DFT results

r²SCAN predicts that Y2NiPd3Al4 in P-4m2 has a hyperbolic bandwidth of 0.00 eV and a mean imaginary part of the interband dielectric function from 800 to 2500 nm of 30.